Computed values

Zr5AsP [#9] | DFT-r2SCAN | average volume per atom 20.2 Å³ per atom
Ta4VSb4 [#87] | DFT-r2SCAN | average volume per atom 20.7 Å³ per atom